A neutral Rh_Ti center in tetragonal MgTi2Rh3 in P4/mmm (24-atom cell, from the pure elements) was studied in HSE06 (remark: doubtful: it includes the strain energy of another functional's geometry), where its E_f equals 1.5 eV.

Within PET-OMAD-S+D3(BJ) (machine-learned potential), a neutral V_In center (site 3 of 4) in trigonal In4Ga2Se5S in P3m1 (36-atom cell, from the pure elements) is found to have an E_f of 2.2 eV.

Within PBEsol, a neutral V_Ge center (next to 3 Ni and 6 Ti) in trigonal TiNiGe in P31m (27-atom cell, from the pure elements) is found to have an E_f of 3.6 eV.

A neutral V_S center (site 1 of 3) in trigonal MgZn5S3Te3 in P3m1 (36-atom cell, from the pure elements) was studied in PET-OMat-S (machine-learned potential), where its E_f equals 3.1 eV.

A neutral Ti-on-Sn antisite (site 1 of 2) in TiSn2PtSe8 in P1 (24-atom cell, from the pure elements) was studied in r²SCAN+rVV10, where its E_f equals -1.8 eV.

A neutral V_Mg center (next to 2 Ba, 9 Mg and 1 Zn) in triclinic BaMg11Zn in P-1 (26-atom cell, from the pure elements) was studied in HSE06 (remark: doubtful: it includes the strain energy of another functional's geometry), where its E_f equals 0.9 eV.

Within mBEEF, a neutral Y interstitial in Be2Y2SiO7 in P-421m (48-atom cell, from the pure elements) (remark: doubtful: it includes the strain energy of another functional's geometry) is found to have an E_f of 8.4 eV.

Within HSE06, a neutral V_Pb center in orthorhombic Pb2FeNbO6 in Amm2 (30-atom cell, from the pure elements) (remark: not the ground state; doubtful: it includes the strain energy of another functional's geometry) is found to have an E_f of 4.0 eV.

A neutral V_In center (site 4 of 4) in monoclinic In4Al4P3As5 in Cm (32-atom cell, from the pure elements) was studied in r2SCAN, where its E_f equals 4.1 eV.

A neutral V_Ni center (6-fold site) in trigonal Ni2AgAl3 in P3m1 (24-atom cell, from the pure elements) was studied in LDA (remark: doubtful: it includes the strain energy of another functional's geometry), where its E_f equals 1.7 eV.

Within HSE06, a neutral Al vacancy (4-fold site) in Sr2Zn4InAl3 in P-4m2 (30-atom cell, from the pure elements) (remark: doubtful: it includes the strain energy of another functional's geometry) is found to have an E_f of 1.3 eV.

Within LDA, a neutral S vacancy (3-fold site) in Cs2CaCd2S4 in C2/m (36-atom cell, from the pure elements) (remark: doubtful: it includes the strain energy of another functional's geometry) is found to have an E_f of 2.6 eV.

A neutral V_Au center (next to 4 Al, 6 Au, 3 Mg and 1 Sc) in rhombohedral MgScAu4Al2 in R-3m (32-atom cell, from the pure elements) was studied in SevenNet-l3i5 (machine-learned potential), where its E_f equals 0.7 eV.

Within PBEsol, a neutral As_Ga center (site 1 of 4) in triclinic In3Ga4AsSb6 in P1 (28-atom cell, from the pure elements) is found to have an E_f of 1.3 eV.

A neutral V_Ag center in orthorhombic ScAgPtO4 in Imma (28-atom cell, from the pure elements) was studied in PBEsol, where its E_f equals 0.7 eV.

A neutral V_Sr center (site 1 of 2) in monoclinic Sr2LaInTe4 in P2/m (32-atom cell, from the pure elements) was studied in r2SCAN, where its E_f equals 4.2 eV.

Within PBEsol, a neutral V_C center (next to 1 Ge and 3 Si) in monoclinic GeSi3C in Cm (40-atom cell, from the pure elements) is found to have an E_f of -1.7 eV.

A neutral Sn interstitial in Sn3Ge2 in I-4m2 (30-atom cell, Sn-rich) was studied in r2SCAN, where its E_f equals 2.8 eV.

A neutral Ga_In center in triclinic InGaB2As4 in P1 (32-atom cell, from the pure elements) was studied in r²SCAN+D3(BJ)-ATM, where its E_f equals -0.6 eV.

A neutral Ca_i center in tetragonal SrCa3Au4 in P4/mmm (32-atom cell, from the pure elements) was studied in LDA (remark: doubtful: it includes the strain energy of another functional's geometry), where its E_f equals 1.4 eV.

A neutral V_Bi center (site 1 of 2) in rhombohedral MnBi2GeS6 in R3 (30-atom cell, from the pure elements) was studied in r²SCAN+rVV10 (remark: not the ground state; doubtful: it includes the strain energy of another functional's geometry), where its E_f equals 1.9 eV.

Within HSE06, a neutral V_Ge center (6-fold site) in monoclinic IrPtGe2 in P21/m (32-atom cell, from the pure elements) (remark: doubtful: it includes the strain energy of another functional's geometry) is found to have an E_f of 3.3 eV.

Within SOGGA, a neutral Mn_Au center (site 2 of 3) in tetragonal MnAu7 in I4/mmm (32-atom cell, Au-rich) (remark: doubtful: it includes the strain energy of another functional's geometry) is found to have an E_f of 0.0 eV.

Within MS0, a neutral Mg vacancy (9-fold site) in MgCuAs in Pnma (48-atom cell, from the pure elements) (remark: doubtful: it includes the strain energy of another functional's geometry) is found to have an E_f of 1.0 eV.

A neutral Te vacancy (site 5 of 8) in Sn2BiSb3Te8 in Cm (42-atom cell, from the pure elements) was studied in optB86b-vdW (remark: doubtful: it includes the strain energy of another functional's geometry), where its E_f equals 1.6 eV.

A neutral V vacancy (site 1 of 2) in V4Mo5 in C2/m (36-atom cell, V-rich) was studied in r²SCAN+rVV10, where its E_f equals 3.9 eV.

Within r2SCAN, a neutral V_In center in triclinic InGa3AlP5 in P1 (40-atom cell, from the pure elements) is found to have an E_f of 4.4 eV.

Within PBEsol, a neutral B_i center in orthorhombic Sn4As3S in Cmmm (32-atom cell, from the pure elements) is found to have an E_f of 1.7 eV.

Within r2SCAN, a neutral Ru_Ga center (next to 3 Ru and 6 Sc) in hexagonal ScRuGa in P-62m (27-atom cell, from the pure elements) is found to have an E_f of 1.6 eV.

A neutral Ca_Ir center in tetragonal BaCaIr2N2 in P-4m2 (24-atom cell, from the pure elements) was studied in r2SCAN (remark: doubtful), where its E_f equals 1.0 eV.

Within r2SCAN, a neutral Al vacancy (site 3 of 5) in ScAl5N6 in P3m1 (48-atom cell, from the pure elements) is found to have an E_f of 9.1 eV.

A neutral V_O center in rhombohedral Ba2ScBiO6 in R-3 (30-atom cell, from the pure elements) was studied in PBEsol, where its E_f equals 2.2 eV.